First-principles data

[PBEsol] infinite-layer CaCuO₂, under biaxial strain of +0.8% in the (110) plane: phonon-limited resistivity at 300 K = 6.7 μΩ cm
[PBEsol] hexagonal Ti₂P [P6̄2m, #189]: phonon-limited resistivity at 300 K = 155.5 μΩ cm
[PBEsol] rhombohedral SrNiCuSi [R3m, #160]: phonon-limited resistivity at 300 K = 12.5 μΩ cm
[r2SCAN] LaTiAs [P4/nmm]: phonon-limited resistivity at 300 K = 42.8 μΩ cm
[PBEsol] BaMgAgGe2 [I-4m2]: phonon-limited resistivity at 300 K = 18.1 μΩ cm
[r2SCAN] trigonal HfNb₃C₂N₂ [P3m1, #156]: phonon-limited resistivity at 300 K = 70.9 μΩ cm
[r2SCAN] Cu3Si [Pm-3m]: phonon-limited resistivity at 300 K = 5.1 μΩ cm; vs measured: Cu3Si (phase not stated): resistivity = 53 μΩ cm (film, 293 K)
[PBEsol] monoclinic RhPt₂Si [C2/m, #12]: phonon-limited resistivity at 300 K = 38.5 μΩ cm
[r2SCAN] WPd6Zn [P4/mmm]: phonon-limited resistivity at 300 K = 42.1 μΩ cm
[r2SCAN] orthorhombic NbAu [Pmma, #51]: phonon-limited resistivity at 300 K = 18.9 μΩ cm
[PBEsol] TaTi3Mo4 [Pmmm]: phonon-limited resistivity at 300 K = 28.0 μΩ cm
[r2SCAN] orthorhombic Mo₃Al₅ [Cmmm, #65]: phonon-limited resistivity at 300 K = 44.5 μΩ cm
[PBEsol] Li2IrIn [F-43m]: phonon-limited resistivity at 300 K = 7.5 μΩ cm
[r2SCAN] tetragonal Pt₅CdP [P4/mmm, #123]: phonon-limited resistivity at 300 K = 15.5 μΩ cm
[PBEsol] LaAu2AgZn2 [P-3m1], on the lattice of SrAu2AgZn2: phonon-limited resistivity at 300 K = 35.6 μΩ cm
[PBEsol] A15 Mo3Al [Pm-3n]: phonon-limited resistivity at 300 K = 19.3 μΩ cm; vs measured: resistivity = 45.9 μΩ cm (293 K)
[r2SCAN] orthorhombic VMoIrRh [Pmmm, #47]: phonon-limited resistivity at 300 K = 14.3 μΩ cm
[PBEsol] rhombohedral Ta₂Nb₂C₃ [R3m, #160]: phonon-limited resistivity at 300 K = 68.7 μΩ cm
[PBEsol] SrPtZn [P63/mmc], on the lattice of BaPtZn: phonon-limited resistivity at 300 K = 11.4 μΩ cm
[r2SCAN] hexagonal TiHfCAs [P6̄m2, #187]: phonon-limited resistivity at 300 K = 47.1 μΩ cm
[PBEsol] hexagonal HfTaCSb [P6̄m2, #187]: phonon-limited resistivity at 300 K = 22.4 μΩ cm
[PBEsol] trigonal Co₂ZnGe₂ [P3̄m1, #164]: phonon-limited resistivity at 300 K = 17.8 μΩ cm
[r2SCAN] orthorhombic CoNiGeSi [Pmc2₁, #26], same cell size and shape as PdNiGeSi: phonon-limited resistivity at 300 K = 53.0 μΩ cm
[PBEsol] orthorhombic ZrTiSi₂ [Pmc2₁, #26]: phonon-limited resistivity at 300 K = 21.8 μΩ cm
[PBEsol] hexagonal Hf₄GeC₂S [P6̄m2, #187]: phonon-limited resistivity at 300 K = 32.2 μΩ cm
[r2SCAN] MgCuAl [Cmcm]: phonon-limited resistivity at 300 K = 8.1 μΩ cm
[PBEsol] trigonal VTa₃Nb₂C₃ [P3m1, #156]: phonon-limited resistivity at 300 K = 30.6 μΩ cm
[PBEsol] cubic Lu₄NO₃ [Pm3̄m, #221]: phonon-limited resistivity at 300 K = 15.6 μΩ cm
[r2SCAN] BaAgSiGe2 [I4mm]: phonon-limited resistivity at 300 K = 20.1 μΩ cm
[PBEsol] hexagonal La₂CdCuSi₂ [P6̄m2, #187] (remark: doubtful): phonon-limited resistivity at 300 K = 201.1 μΩ cm
[PBEsol] Nb3Ru4Ag [I4/mmm]: phonon-limited resistivity at 300 K = 42.4 μΩ cm
[PBEsol] IrZn2Ge [P63/mmc]: phonon-limited resistivity at 300 K = 19.3 μΩ cm